Calculated properties

Q: What does PET-OMat-S (machine-learned potential) give for CrGeO4 (I41md)?
A: The G_Hill is 101.8 GPa, the VRH-averaged elastic modulus E is 262.1 GPa, the second-order elastic constant C11 is 429.0 GPa, the second-order elastic constant C12 is 16.41 GPa, the second-order elastic constant C13 is 135.7 GPa and the second-order elastic constant C33 is 434.6 GPa.

Task: estimate the BEEF-vdW result for a (100)-oriented Ti3Bi surface (I4/mcm) (10.7 Å film).
Answer: near-Fermi-level density of states (DOS, window half-width ≈ 0.2 eV) 1.326 states/eV per atom

Task: estimate the DFT-HSE06 result for P substituting for Se in In2TeSe (R-3m) (25% P) (remark: doubtful).
Answer: near-Fermi-level density of states (DOS, window half-width ≈ 0.4 eV) 0.345 states/eV per atom

Task: estimate the DFT (LDA) result for LaNiGe3 (I4mm).
Answer: near-Fermi-level density of states (DOS, window half-width ≈ 0.2 eV) 0.251 states/eV per atom

Task: estimate the DFT (LDA) result for a (110)-oriented NbP2 surface (C2/m) (6.0 Å film).
Answer: WF 5.2 eV

Q: What does rVV10 give for a neutral missing Se atom (site 5 of 10) in ZrSnPt3Se10 (P3m1) (45-atom cell, from the pure elements)?
A: The ΔEf is 1.0 eV.

Task: estimate the r2SCAN-L result for Ru3GeSi2 (P4/mmm) (remark: doubtful: it includes the strain energy of another functional's geometry).
Answer: E_f -0.4 eV/atom

Task: estimate the rev-vdW-DF2 result for a neutral Ti antisite on the Pt site in TiPtS4 (P-3m1) (24-atom cell).
Answer: average outward displacement of the defect's nearest neighbors 0.056 Å and maximum atomic displacement in the host lattice 0.201 Å

Measurements on MgSe (Fm-3m) find a = 5.45 Å (rock-salt, 298 K) and a density of 4.2 g/cm³ (rock salt).
Task: estimate the DFT-PBEsol result for B1 MgSe.
Answer: lattice parameter a 5.448 Å, ρ 4.243 g/cm^3, average nearest-neighbor distance 2.724 Å and mean separation ⟨d⟩ between selenium and its 6 closest neighbors 2.724 Å

Q: What does DFT-PBEsol give for a (100)-oriented Mn2Fe surface (C2/m) (13.0 Å film) (remark: doubtful)?
A: The average nearest-neighbor distance is 2.375 Å, the film thickness t from the outermost nuclear positions is 11.86 Å and the min. internuclear distance is 2.355 Å.

Task: estimate the DFT-HSE06 result for a Cu atom occupying a Li lattice site in LiIrSn4 (Fmmm) (1 in 4) (remark: doubtful: it includes the strain energy of another functional's geometry).
Answer: substitution energy E_sub 1.1 eV

Task: estimate the SevenNet-0 (machine-learned potential) result for the (010) surface of TiV2C (Cmcm) (13.0 Å film).
Answer: E_surf 2.4 J/m²